DFT results

crystal; case; method; remark; ¹⁷O NMR quadrupolar coupling parameter C_Q [MHz]
InGaZnO4 (amorphous, low density, 5.53 g/cm³); O atom (bonded to 2 Ga and 1 Zn at 1.82 to 1.97 Å), quenched structure 7, no defects; LAK on r2SCAN geometries; "such values missed their lab check; a learned potential made the glass"; 5.55